Computed values

Within rev-vdW-DF2//r2SCAN+rVV10, Ti(OiPr)4 adsorbed on bare rutile TiO2(110) (coverage 0.65 per nm², intact) (remark: not checked against measurements; depends on the slab's thickness; at best metastable, as a reacted form is lower in r2SCAN+rVV10) is found to have an adsorbate binding energy Eb (more negative = stronger binding) of -2.17 eV.

OH adsorbed on a clean amorphous HfO2 surface (undissociated, 0.84 molecules/nm²) was studied in ωB97M-V//r2SCAN+rVV10 (remark: not checked against measurements; one small patch, and a learned potential made the glass), where its adsorbate binding energy Eb (more negative = stronger binding) equals -1.71 eV.

N2H4 adsorbed on Mo(110) already carrying 3.6 PF3 adsorbates per square nanometre (slab area 1.12 × 10⁻¹⁴ cm² per cell) was studied in optB88-vdW//rev-vdW-DF2 (remark: the same calculation in rev-vdW-DF2 missed its lab check on clean surfaces), where its adsorption energy ΔE_ads (exothermic negative) equals -2.36 eV and its change in adsorbate binding energy from the clean surface (positive = weakened, negative = strengthened) equals -0.65 eV.

Within rev-vdW-DF2, MoCl4 adsorbed on the Mo-precovered (19.4 nm⁻²), Si-terminated (112) surface of tetragonal MoSi2 (slab area 1.24 × 10⁻¹⁴ cm² per cell) (remark: this method missed its lab check on clean surfaces; an adsorbed state may be short-lived; it may split as it lands) is found to have an adsorption energy ΔE_ads (exothermic negative) of -7.44 eV.

Within rev-vdW-DF2//r2SCAN+rVV10, SiMe3(NHSiMe3) adsorbed on a free monolayer of WSe2 (undissociated, 0.66 molecules/nm²) (remark: not checked against measurements) is found to have an adsorbate binding energy Eb (more negative = stronger binding) of -0.51 eV.

Within RPBE//rev-vdW-DF2, atomic Cl on Al3Ti(110), Al termination, precovered by 11.4 Cl per nm² (slab area 1.4 × 10⁻¹⁴ cm² per cell) (remark: the same calculation in rev-vdW-DF2 missed its lab check on clean surfaces; the surface itself rearranges; the layer rearranges into a lower form than its reference; an adsorbed state may be short-lived; may include a further rebuilding of the surface) is found to have an adsorption energy ΔE_ads (exothermic negative) of -2.21 eV and a change in adsorbate binding energy from the clean surface (positive = weakened, negative = strengthened) of 1.12 eV.

Within r2SCAN+rVV10, HNMe2 adsorbed on hydroxylated tetragonal SrTiO3(001), SrO-ended, with 3.3 OH that bridge two Sr and 3.3 lattice OH per nm² (coverage 0.83 per nm², intact) (remark: not checked against measurements; the real surface's reconstruction is left out; the surface is metastable, as it has a lower form) is found to have an adsorbate binding energy Eb (more negative = stronger binding) of -0.90 eV.

atomic I adsorbed on Rh(111) precovered with 3.0 CH2CHCH2 per nm² (1.01 nm² cell) was studied in rev-vdW-DF2 (remark: this method missed its lab check on clean surfaces), where its adsorption energy ΔE_ads (exothermic negative) equals -3.29 eV and its change in adsorbate binding energy from the clean surface (positive = weakened, negative = strengthened) equals 0.10 eV.

Within RPBE//rev-vdW-DF2, Al(N(CH3)2)2(acetylacetonate) adsorbed on RuAl(110) with mixed Al–Ru termination (acac: acetylacetonate) (remark: the same calculation in rev-vdW-DF2 missed its lab check) is found to have an adsorption energy ΔE_ads (exothermic negative) of 0.15 eV and a formation energy (reference states: Al(s), CH4(g), H2O(g), NH3(g), H2(g)) of 9.02 eV.

SiH3Cl adsorbed on a silicon-terminated NiSi2(111) slab precovered with 9.5 chlorine atoms per nm² (slab area 1.15 × 10⁻¹⁴ cm² per cell) was studied in optB88-vdW//rev-vdW-DF2 (remark: the same calculation in rev-vdW-DF2 missed its lab check on clean surfaces; the surface itself rearranges), where its adsorption energy ΔE_ads (exothermic negative) equals -0.35 eV and its change in adsorbate binding energy from the clean surface (positive = weakened, negative = strengthened) equals 0.02 eV.

Within ωB97M-V//r2SCAN+rVV10, AlMe2(OiPr) adsorbed on bare GaN(10-10) (undissociated, 1.01 molecules/nm²) (remark: not checked against measurements; counts from the monomer, though the vapour can be largely dimers; at best metastable, as a reacted form is lower in r2SCAN+rVV10) is found to have an adsorbate binding energy Eb (more negative = stronger binding) of -3.65 eV.

SiH2(NHtBu)2 adsorbed on bare Pt(111) (undissociated, 0.60 molecules/nm²) was studied in rev-vdW-DF2 (remark: the same calculation in r2SCAN+rVV10 missed its lab check; at best metastable, as a reacted form is lower in r2SCAN+rVV10), where its adsorbate binding energy Eb (more negative = stronger binding) equals -0.80 eV.

Within RPBE//rev-vdW-DF2, CH3CH2OH adsorbate on Ru(0001) predosed with 1.3 hfac per square nanometre (1.59 nm² cell, hfac: hexafluoroacetylacetonate) (remark: the same calculation in rev-vdW-DF2 missed its lab check on clean surfaces) is found to have an adsorption energy ΔE_ads (exothermic negative) of -0.33 eV.

PF3-precovered (1.8 nm⁻²), Si-terminated CoSi2(111) with adsorbed SiCl4 (slab area 1.12 × 10⁻¹⁴ cm² per cell) was studied in optB88-vdW//rev-vdW-DF2 (remark: the same calculation in rev-vdW-DF2 missed its lab check on clean surfaces), where its adsorption energy ΔE_ads (exothermic negative) equals -0.64 eV and its change in adsorbate binding energy from the clean surface (positive = weakened, negative = strengthened) equals -0.13 eV.

Within rev-vdW-DF2, adsorbed Ni(CH2CHCH2)2 on NiSi(111) (mixed Ni/Si termination, Cl precoverage 5.2 nm⁻²) (slab area 1.16 × 10⁻¹⁴ cm² per cell) (remark: this method missed its lab check on clean surfaces; the layer rearranges into a higher form than its reference, and a lower one may exist; the search may have missed a lower arrangement of the layer) is found to have an adsorption energy ΔE_ads (exothermic negative) of -1.68 eV.

Within rev-vdW-DF2//r2SCAN+rVV10, ZrCl4 on the bare, symmetric-dimer (2×1)-reconstructed diamond(100) surface (undissociated, 0.99 molecules/nm²) (remark: the same calculation in r2SCAN+rVV10 missed its lab check; partly dissociated, with a bond stretched by over 18%) is found to have an adsorbate binding energy Eb (more negative = stronger binding) of -1.41 eV.